First-principles data

We ran DFT-PBEsol on an Ir atom occupying a Co lattice site (IrCo) in cobalt monosilicide (space group P2₁3) (remark: not checked against measurements) and found that its formation energy relative to the most stable Ir site in the extreme Co-rich limit, where a native defect has zero formation energy is 0.00 eV, its formation energy relative to the most stable Ir site in the extreme Si-rich limit, where a native defect has zero formation energy is 0.00 eV and its E_f − E_f,min for Ir sites at mid-range chemical potentials is 0.00 eV.

When an Ir atom occupying a Ni lattice site (IrNi) in nickel monosilicide (space group Pnma) is calculated with DFT-PBEsol (remark: not checked against measurements), the formation energy relative to the most stable Ir site in the extreme Ni-rich limit, where a native defect has zero formation energy is 0.00 eV, the formation energy relative to the most stable Ir site in the extreme Si-rich limit, where a native defect has zero formation energy is 0.00 eV and the E_f − E_f,min for Ir sites at mid-range chemical potentials is 0.00 eV.